## BPSG with an atomic ratio B:P:Si = 3:2:14 (modeled as Si₂₈B₆P₄O₇₅), reaction B-O + CH3OH → B-OCH3 + H-O of one molecule with one B-O bond, at a single typical bond 1.36 Å long, where the attacked boron has 3 B–O bonds and the leaving oxygen has 1 O–B and 1 O–Si bonds 139° apart
r2SCAN on r2SCAN+rVV10 geometries results
remark: not checked against measurements; the glass is a bond-switching model; other bonds change too
reactant complex energy with respect to the isolated molecule and the empty glass: -0.12 eV